HfW3C2 (space group P63/mmc), +2% biaxial strain in the (0001) plane; vdW-DF-cx; DOS within ~0.4 eV of EF: 0.770 states/eV per atom; elastic strain energy: 13.57 meV/atom; avg. in-plane stress (+ = tension): 7.248 GPa
LaAl2P (space group P6222); DFT-LDA; DOS within ~0.4 eV of EF: 0.592 states/eV per atom
Au2CuSn3 (space group C2/m); WC; DOS within ~0.4 eV of EF: 0.373 states/eV per atom
Ni3ZnO4 (space group Pm-3n); DFT (PBE); DOS within ~0.4 eV of EF: 0.352 states/eV per atom; shear modulus (VRH average): 61.55 GPa; E_Hill: 167.2 GPa; elastic stiffness constant C11: 339.1 GPa; elastic stiffness constant C12: 126.3 GPa; elastic stiffness constant C44: 41.96 GPa
Ti4GeSi7 (space group C2), -1.2% uniaxial strain along [001]; DFT (PBE); DOS within ~0.4 eV of EF: 0.358 states/eV per atom; elastic strain energy: 2.426 meV/atom; uniaxial tensile stress (negative in compression): -4.466 GPa
NiAl5 (space group R-3c); r2SCAN meta-GGA; DOS within ~0.4 eV of EF: 0.455 states/eV per atom
W3SnS5Se3 (space group P3m1), -4.5% uniaxial strain along [11-20], other dimensions held; GFN1-xTB (tight binding) (remark: doubtful: it relaxed to a cell whose proportions differ from the given one's by over 8%); DOS within ~0.4 eV of EF: 0.162 states/eV per atom; elastic strain energy: 21.64 meV/atom; uniaxial tensile stress (negative in compression): -8.801 GPa
Ta10Ge3Si3 (space group Fmm2); r2SCAN meta-GGA; DOS within ~0.4 eV of EF: 0.349 states/eV per atom